Formula	Symmetry	Case	Theory	Remark	Isotropic ¹⁷O hyperfine coupling a [MHz]	Axial ¹⁷O hyperfine coupling b (A∥ = a + 2b) [MHz]	Quadrupole coupling eQVzz/h of ¹⁷O [MHz]	Net spin on the atom (in its Voronoi cell) [electrons]
HfO2	Pca21	Mg on Hf's site next to N on O's site, charge +2, spin 1/2, on the O site with 3 Hf at a mean 2.10 Å, about C1 symmetry, nucleus: O with 4 Hf at 2.10 to 2.34 Å, 3.63 Å from the atom with the most spin	DD-PBE0 on HSE06 geometries	the electron may be partly the host's own	-2.85	-1.44	0.97	0.008